Simulation summary

rev-vdW-DF2//r2SCAN+rVV10 gives the etch step (*O)3SiF + Cl(g) → (*O)2SiClF + *O• (Cl• breaking the Si-O back bond, from the Si side) on α-cristobalite SiO$_{2}$(101) with a surface F concentration of 4.9 × 10¹⁴ atoms/cm² (1.63 nm² surface cell) (remark: not checked against measurements; without the halogen atom's spin-orbit coupling) an E$_{ads}$ of the reactant (negative if bound) of -0.22 eV and an E(product) − E(separated reactants) of 0.95 eV.

HSE06-D3(BJ)//r2SCAN+rVV10 with a CCSD(T) cluster correction gives the etch step (*Si)Ge(OH)3 + HF(g) → *SiH + GeF(OH)3(g) (HF breaking the last Ge-Si back bond) on (111)-oriented silicon in which every top surface atom carries one H atom (1.15 nm² surface cell) (remark: not checked against measurements) an E$_{ads}$ of the reactant (negative if bound) of -0.49 eV, a relative energy of the separated products (separated reactants = 0) of 0.01 eV, an adsorbed product complex energy with respect to the isolated reactants of -0.26 eV and an energy required to desorb the volatile reaction product of 0.27 eV.

RPBE//r2SCAN+rVV10 predicts that the reaction BH3(g) → BH2* + H* (dissociative adsorption) at neighbouring atoms of two dimers in one row (bare Ge and bare Ge) on 2×1-reconstructed clean Si(001) (2.36 nm² surface cell) (remark: not checked against measurements) has a reactant adsorption energy (negative if bound) of -1.31 eV, an energy of the product relative to the separated reactants of -0.52 eV and a reaction energy relative to the separated reactants, product at the best site found of -1.31 eV.